{"compound": "Sc-Zr-Ru-Zn compound ScZrRuZn", "space_group": "F-43m", "method": "DFT (r2SCAN)", "interband ε2 (0.5 eV)": 41, "interband ε2 (0.75 eV)": 43, "interband ε2 (1 eV)": 27, "interband ε2 (1.25 eV)": 23, "interband ε2 (1.5 eV)": 22, "interband ε2 (2 eV)": 17}
{"compound": "Sr2Pd2Bi", "space_group": "Immm", "method": "r2SCAN+rVV10", "states at the Fermi level per eV per atom of its element (Sr 4d)": 0.25, "states at the Fermi level per eV per atom of its element (Pd 4d)": 0.34, "states at the Fermi level per eV per atom of its element (Bi 6s)": 0.030, "states at the Fermi level per eV per atom of its element (Bi 6p)": 0.59}
{"compound": "Fe-Ni compound Fe2Ni3", "space_group": "R-3m", "method": "DFT (r2SCAN)", "nearest neighbours (Fe–Ni) [Å]": 2.49, "nearest neighbours (Ni–Ni) [Å]": 2.50}
{"compound": "Sc-Fe-Al compound Sc2Fe2Al", "space_group": "Immm", "method": "DFT (r2SCAN)", "shear modulus [GPa]": 39.3, "Young's modulus [GPa]": 102, "Poisson ratio": 0.30, "density [g/cm³]": 4.48, "hydrostatic bulk modulus [GPa]": 82.8, "universal anisotropy index": 1.3}
{"compound": "Li6Ho(BO3)3", "space_group": "P21/c", "method": "DFT (r2SCAN)", "elastic constant (C44) [GPa]": 51.5, "elastic constant (C55) [GPa]": 33.8, "elastic constant (C66) [GPa]": 50.8, "elastic constant (C15) [GPa]": 14.2, "elastic constant (C25) [GPa]": -4.8, "elastic constant (C35) [GPa]": 2.7}
{"compound": "samarium manganese copper phosphide Sm2Mn3Cu9P7", "space_group": "P-6", "method": "DFT (r2SCAN)", "plasma frequency [eV]": 1.11, "rms Fermi velocity [×10⁵ m/s]": 2.81, "resistivity times mean free path [×10⁻¹⁶ Ω m²]": 118, "lowest plasma frequency [eV]": 0.87, "highest plasma frequency [eV]": 1.47, "resistivity times mean free path along best axis [×10⁻¹⁶ Ω m²]": 68.7}
{"compound": "cesium barium tin selenide Cs2BaSn2Se4", "space_group": "C2/m", "method": "r2SCAN+rVV10", "electrons per atom (filled shells, Cs 5p)": 6.0, "band centre from the valence band top (filled shells, Cs 5p) [eV]": -9.09, "electrons per atom (filled shells, Ba 5p)": 6.0, "band centre from the valence band top (filled shells, Ba 5p) [eV]": -12.98, "electrons per atom (filled shells, Sn 5s)": 1.7, "band centre from the valence band top (filled shells, Sn 5s) [eV]": -6.25}
{"compound": "C12H20CoN6O8S2", "space_group": "C2/m", "method": "r2SCAN+rVV10", "net moment [μB/atom]": 0.06}